Calculated properties

When PdAl2 [Fm-3m] is calculated with RPBE + Boltzmann transport with electron-phonon scattering (remark: the same calculation in r2SCAN missed its lab check on Hall coefficients for a constant mean free path), the normal Hall coefficient at 295 K (low field, negative for n-type conduction) is 0.795 ×10⁻¹⁰ m³/C and the phonon-limited Hall mobility μH at 295 K is 12 cm²/(V s).
When Ag_Ti in rutile titania (spin state with total moment 0 μB for defect charge +1 and 1 μB for defect charge 0) is calculated with HSE06 hybrid DFT (remark: the same atoms are lower as another defect; depends on the cell's size; such barriers missed their lab check, and real ones can be far lower), the Marcus activation energy for electron capture by the defect in charge state +1 is 1.02 eV.
We ran transition-state theory on r2SCAN+rVV10 on the reaction Ru(EtCp)(NC4H4) → Ru(EtCp)* + NC4H4* (Ru(EtCp)(NC4H4) = (ethylcyclopentadienyl)(pyrrolyl)ruthenium) at a full inhibitor layer of bis(dimethylamino)dimethylsilane (bound by SiMe2(NMe2)2 → SiC6H17N2* + ½ H2; 1.9 per nm²) on clean Ru(0001) surface (in-plane cell area 1.57 nm², pressure of the gas 10 Pa) (remark: not checked against measurements; from a constrained structure, not a true saddle; the inhibitors move aside, over an unknown barrier; the top may be a constrained point on the way into the layer; with estimated vibrations) and found that its log10 of the net rate per site in s⁻¹ at 150 °C, for this reaction in the absence of competing ones is -11.9, its log10 of the net rate per site in s⁻¹ at 250 °C, for this reaction in the absence of competing ones is -9.9 and its log10 of the net rate per site in s⁻¹ at 350 °C, for this reaction in the absence of competing ones is -8.5.
We ran LAK on r2SCAN geometries on an H atom (of a hydroxyl; nearest O at 1.001 and 1.74 Å; its O has Ga at 1.88 Å (which has 4 O), In at 2.24 Å (6 O), Zn at 2.25 Å (5 O)) at interstitial H (charge +1; as a hydroxyl; nearest metals Ga at 2.3 Å, Ga at 2.7 Å, Zn at 2.7 Å, In at 2.8 Å and Zn at 3.0 Å) in InGaZnO4 (amorphous, quench rate = 270 K/ps) (remark: such values missed their lab check, which had only other elements; a learned potential made the glass) and found that its electric quadrupole coupling constant C_Q of the ²H nucleus is 0.193 MHz and its asymmetry ηQ of the quadrupole coupling tensor is 0.11.
When the metathesis reaction MoO2I2 + AlH3 → MoH(O)2I + AlH2I in the gas phase is calculated with ωB97X-D3(BJ), the reaction entropy change ΔS at 298 K and a pressure of 1 bar is 25.7 J/(mol K) and the ΔZPE of reaction is 4.4 kJ mol⁻¹.
When the Sc–Ag pair (neutral atoms, isolated) (lowest-energy electronic state found) is calculated with scalar-relativistic r2SCAN, the HOMO energy at 0.25 Å is -4.06 eV, the HOMO energy at 0.3 Å is -6.93 eV, the HOMO energy at 0.35 Å is -6.26 eV, the HOMO energy at 0.4 Å is -4.24 eV, the HOMO energy at 0.45 Å is -1.79 eV and the HOMO energy at 0.5 Å is -2.56 eV.
When wurtzite GaN doped with 33.3% Y on the cation sites ((0001) film, 0% biaxial strain, one Ga32Y16N48 SQS, single-domain) is calculated with r2SCAN+rVV10 (remark: this method missed its lab check), the piezoelectric charge constant d33,f of a clamped film, perpendicular to the film plane is 8.72 pm/V.
We ran r2SCAN+rVV10 on the band of the Al-Cl stretch of Cl bonded to Al (one mode per cell) at the reacting site after the step HfCl4 → HfCl3* + Cl* on clean Al(111) surface (slab model with a cell area of 1.1 nm²) (remark: such values missed their lab check in r2SCAN+rVV10; the product may have lower forms) and found that its harmonic normal-mode frequency is 431 cm-1.
When the formation of SiCl* and an adsorbed bromine atom from SiBrCl* on silicon-terminated C49-type TiSi2(021) (Miller indices for a < c < b) is calculated with harmonic transition-state theory on r2SCAN+rVV10//rev-vdW-DF2 (remark: the same calculation in rev-vdW-DF2 missed its lab check on barriers; the surface itself rearranges; no saddle, as the path falls straight to the products), the log10(kf/s⁻¹) at 200 °C is 11.1, the log10(kf/s⁻¹) at 300 °C is 11.3, the log10(kf/s⁻¹) at 400 °C is 11.5 and the base-10 logarithm of the per-site reverse rate constant in s⁻¹ at 300 °C and unit coverages is 4.2.
When W migration by the vacancy mechanism in ZrB2 [P6/mmm] (on Zr's site, paired with a vacancy of Zr) is calculated with PBEsol on r2SCAN geometries (remark: not checked against measurements; may not be converged with the cell's size), the solute–vacancy binding energy (positive = attractive) is 0.68 eV.
We ran transition-state theory on ωB97M-V//r2SCAN+rVV10 on the reaction O-H* + Ru(C6H6)(chd) → O-Ru(C6H6)(chd·H)* (Ru(C6H6)(chd) = (benzene)(1,3-cyclohexadiene)ruthenium) on amorphous SiO2 film surface with an areal OH density of 4.1/nm² (in-plane cell area 1.45 nm², pressure of the gas 10 Pa) (remark: r2SCAN+rVV10 missed its lab check on sticking probabilities; a lower path may exist; one patch of a glass that a learned potential made; the slab has a lower form) and found that its Arrhenius parameter Ea for the rate constant from the adsorbed state at 250 °C is 0.72 eV, its log10 of the rate constant from the adsorbed state in s⁻¹ at 250 °C is 5.6, its log10 of the backward rate constant (s⁻¹) at 250 °C is 3.8 and its log10 of the forward rate per site in s⁻¹ at 250 °C, ignoring the reverse reaction is 1.7.
We ran PBEsol + Landauer transport on Ti at the Σ5 (310)[001] symmetric tilt grain boundary in bcc Mo (substituting for Mo, 3.19 solute atoms per nm²) (remark: the same calculation in r2SCAN missed its lab check on pure metals' clean boundaries; the solute hardly binds there; the solute's site lies off the boundary plane; may not be converged) and found that its solute-induced increase in specific grain boundary resistance is 0.118 fΩ m², its RA is 0.756 fΩ m², its 1 − T̄ (T̄ = mean electron transmission probability) is 48.9 % and its Landauer conductance divided by cross-sectional area is 0.6470 ×10¹⁵ S/m².
We ran ωB97M-V//r2SCAN+rVV10 on Si2H6 adsorbed on H-terminated 4H-SiC(0001), with one H on each top Si atom (1.02 intact molecules per nm²) (remark: not checked against measurements) and found that its adsorption energy E_ads (negative = exothermic) is -0.27 eV.
We ran r2SCAN meta-GGA on a Ga atom (bonded to 4 O; 3.99 Å from the defect) at interstitial H (charge -1; as H on metal; nearest metals Ga at 1.6 Å, In at 2.4 Å, Zn at 2.9 Å, Ga at 2.9 Å and Ga at 3.0 Å) in non-crystalline In–Ga–Zn oxide with [In]:[Ga]:[Zn] = 1:3:6 (remark: such values missed their lab check; a learned potential made the glass; usually not the lowest form at this charge) and found that its ⁷¹Ga NMR quadrupolar coupling parameter C_Q is 10.2 MHz and its asymmetry ηQ of the quadrupole coupling tensor is 0.74.
When one NH3 molecule in BPSG with an atomic ratio B:P:Si = 3:2:14 (modeled as Si28B6P4O75) is calculated with transition-state theory on r2SCAN on r2SCAN+rVV10 geometries (remark: not checked against measurements; the glass is a bond-switching model; uncertain by an order of magnitude or more; a real film may be far more permeable; in some cells a lower path may be missing, or the barrier is only a lower bound for its path), the 5-cell median of log₁₀ permeability at 200 °C in the dilute limit, with permeability in mol·m/(m²·s·Pa) is -22.9, the 5-cell median of log₁₀ permeability at 400 °C in the dilute limit, with permeability in mol·m/(m²·s·Pa) is -20.6 and the 5-cell median of log₁₀ permeability at 900 °C in the dilute limit, with permeability in mol·m/(m²·s·Pa) is -18.1.
When Al_i in Al8Mo3 [C2/m] (cell_angle_beta 101) is calculated with PBEsol + defect scattering theory (remark: not checked against measurements; only the initial slope, as a whole at.% may add far less; may not be converged with the cell's size; a host atom left its site as it relaxed; another form has nearly the same energy), the average residual resistivity per at.% over crystal directions, dilute limit is 16600 μΩ cm per at.%.